First-principles data

ordered Al0.25Ga0.75F3 [Im-3m] / DFT (PBE) (remark: doubtful: it includes the strain energy of another functional's geometry) / mixing energy relative to AlF3 and GaF3 in the Pm-3m structure 6.974 meV/atom
Al2 F9 Ga1 [P-3m1] / DFT (PBEsol) (remark: doubtful: the cell and its end members may not have kept one structure) / mixing energy relative to AlF3 and GaF3 in the Pm-3m structure 4.555 meV/atom